Calculated properties

[r2SCAN+rVV10 shifted to the HSE06 gap] BaGdCuTe2Se (Cmcm): long-wavelength refractive index = 2.80, ε_inf = 7.85, index of refraction at 589 nm = 3.17, Δn(λ → ∞) = 0.068, optical birefringence at 589 nm = 0.030, direct optical absorption onset E_onset at 1 μm⁻¹ = 1.74 eV
[r2SCAN shifted to the HSE06 gap] CsRbBi2O4 (C2): long-wavelength refractive index = 1.95, ε_inf = 3.81, index of refraction at 589 nm = 2.02, Δn(λ → ∞) = 0.161, optical birefringence at 589 nm = 0.189, Abbe number V_d = 19
[r2SCAN shifted to the HSE06 gap] BaCr10S16 (P-1): long-wavelength refractive index = 2.92, ε_inf = 8.51, index of refraction at 589 nm = 3.48, Δn(λ → ∞) = 0.135, optical birefringence at 589 nm = 0.286, direct optical absorption onset E_onset at 1 μm⁻¹ = 2.20 eV
[r2SCAN shifted to the HSE06 gap] Sr2GeAsN (P2_1/m): long-wavelength refractive index = 3.10, ε_inf = 9.62, index of refraction at 589 nm = 3.73, Δn(λ → ∞) = 0.664, optical birefringence at 589 nm = 1.105, direct optical absorption onset E_onset at 1 μm⁻¹ = 1.22 eV
[r2SCAN shifted to the HSE06 gap] Li3SbO3 (I-43m): long-wavelength refractive index = 2.02, ε_inf = 4.09, index of refraction at 589 nm = 2.11, Abbe number V_d = 15, direct optical absorption onset E_onset at 1 μm⁻¹ = 4.09 eV, calculated absorption edge offset above E_g = 0.14 eV
[r2SCAN shifted to the HSE06 gap+SOC] LuBiSe3 (R3m): long-wavelength refractive index = 3.49, ε_inf = 12.2, index of refraction at 589 nm = 3.77, Δn(λ → ∞) = 0.279, optical birefringence at 589 nm = 0.058, direct optical absorption onset E_onset at 1 μm⁻¹ = 0.74 eV
[r2SCAN shifted to the HSE06 gap] BaMo2TeO9 (P21): long-wavelength refractive index = 2.17, ε_inf = 4.71, index of refraction at 589 nm = 2.25, Δn(λ → ∞) = 0.118, optical birefringence at 589 nm = 0.140, Abbe number V_d = 21 [measured: size of the birefringence = 1.93 (β, monoclinic, single crystal, at 499654 nm, n_y - n_x (dielectric axes), at 0.6 THz, terahertz time-domain spectroscopy)]
[r2SCAN+rVV10 shifted to the HSE06 gap] C12H16Cu2N8 (Fdd2): long-wavelength refractive index = 1.72, ε_inf = 2.95, index of refraction at 589 nm = 1.75, Δn(λ → ∞) = 0.125, optical birefringence at 589 nm = 0.136, Abbe number V_d = 31
[r2SCAN shifted to the HSE06 gap] Sr2LuOsO6 (P21/c): long-wavelength refractive index = 2.17, ε_inf = 4.72, index of refraction at 589 nm = 2.30, Δn(λ → ∞) = 0.042, optical birefringence at 589 nm = 0.084, direct optical absorption onset E_onset at 1 μm⁻¹ = 2.79 eV
[r2SCAN+rVV10 shifted to the HSE06 gap] RbZn2NpCl8 (R-3): long-wavelength refractive index = 1.72, ε_inf = 2.95, index of refraction at 589 nm = 1.74, Δn(λ → ∞) = 0.029, optical birefringence at 589 nm = 0.033, Abbe number V_d = 44
[r2SCAN+rVV10 shifted to the HSE06 gap] K2MgCdAs2 (P-4m2): long-wavelength refractive index = 2.73, ε_inf = 7.47, index of refraction at 589 nm = 3.11, Δn(λ → ∞) = 0.113, optical birefringence at 589 nm = 0.029, direct optical absorption onset E_onset at 1 μm⁻¹ = 1.38 eV
[r2SCAN shifted to the HSE06 gap] Sr3GeO5 (P4/ncc): long-wavelength refractive index = 1.79, ε_inf = 3.19, index of refraction at 589 nm = 1.81, Δn(λ → ∞) = 0.018, optical birefringence at 589 nm = 0.019, Abbe number V_d = 45
[r2SCAN+U shifted to the HSE06 gap] ZnVO3 (P-1): long-wavelength refractive index = 2.24, ε_inf = 5.04, index of refraction at 589 nm = 2.35, Δn(λ → ∞) = 0.292, optical birefringence at 589 nm = 0.340, Abbe number V_d = 13
[r2SCAN+rVV10 shifted to the HSE06 gap] Ag2SnTe2S (Cmc2_1): long-wavelength refractive index = 3.25, ε_inf = 10.6, index of refraction at 589 nm = 3.13, Δn(λ → ∞) = 0.111, optical birefringence at 589 nm = 0.341, direct optical absorption onset E_onset at 1 μm⁻¹ = 0.74 eV
[r2SCAN+rVV10 shifted to the HSE06 gap] SrBi2O4 (R-3m): long-wavelength refractive index = 2.14, ε_inf = 4.57, index of refraction at 589 nm = 2.24, Δn(λ → ∞) = 0.130, optical birefringence at 589 nm = 0.167, Abbe number V_d = 15
[r2SCAN+U shifted to the HSE06 gap] Ni2HTeO6 (P1): long-wavelength refractive index = 2.22, ε_inf = 4.93, index of refraction at 589 nm = 2.73, Δn(λ → ∞) = 0.454, optical birefringence at 589 nm = 1.249, direct optical absorption onset E_onset at 1 μm⁻¹ = 2.14 eV